Calculated properties

| Crystal | Symmetry | Theory | Result | lab value |
|---|---|---|---|---|
| AgSn₃Y₃ | C2/m | r2SCAN | 4d orbital population per Y atom (occupied states) 2.1; barycentre of the filled part of the Y 4d band referenced to the Fermi energy -2.02 eV; 4d orbital population per Ag atom (occupied states) 9.7; barycentre of the filled part of the Ag 4d band referenced to the Fermi energy -5.59 eV; 5s orbital population per Sn atom (occupied states) 1.4; barycentre of the filled part of the Sn 5s band referenced to the Fermi energy -7.85 eV | - |
| Hg₃Rb₂S₈Sn₂ | P2₁/c | r²SCAN+rVV10 | modulus of rigidity 9.0 GPa; tensile modulus 23.5 GPa; Poisson's ratio 0.30; crystal density 4.78 g/cc; bulk modulus (K) 19.4 GPa; universal anisotropy factor AU 0.49 | Hg3Rb2S8Sn2 (monoclinic): density = 4.77 g/cm³ (calculated from X-ray cell) |
| Cl₆IrPb | P1̄ | r²SCAN+rVV10 | centre of gravity of the occupied Cl 3p states with respect to the top of the valence band -2.79 eV | - |
| CuIr₅Zn₆ | Cmmm | r2SCAN | DOS at EF 0.49 per eV per atom | - |
| CuGeHf₄ | I422 | r2SCAN | 5d orbital population per Hf atom (occupied states) 3.1; barycentre of the filled part of the Hf 5d band referenced to the Fermi energy -1.55 eV; 3d orbital population per Cu atom (occupied states) 9.6; barycentre of the filled part of the Cu 3d band referenced to the Fermi energy -3.62 eV; 4s orbital population per Ge atom (occupied states) 1.3; barycentre of the filled part of the Ge 4s band referenced to the Fermi energy -9.18 eV | - |
| Ta3VO8 | Cm | r²SCAN+U | Vzz(V) 0.80 ×10²¹ V/m²; (Vxx − Vyy)/Vzz at the V site 0.71; V quadrupolar coupling constant CQ (absolute value) 1.00 MHz; highest NQR transition frequency for V 0.203 MHz | - |
| NbV2Al | Fm-3m | r2SCAN | 4d orbital population per Nb atom (occupied states) 4.5; centre of gravity of the occupied Nb 4d states with respect to the top of the valence band -1.70 eV; 3d orbital population per V atom (occupied states) 3.9; centre of gravity of the occupied V 3d states with respect to the top of the valence band -1.26 eV; 3p orbital population per Al atom (occupied states) 2.6; centre of gravity of the occupied Al 3p states with respect to the top of the valence band -2.25 eV | - |
| CoFe₃ | P4/nmm | r2SCAN | V/N 11.5 Å^3/atom | - |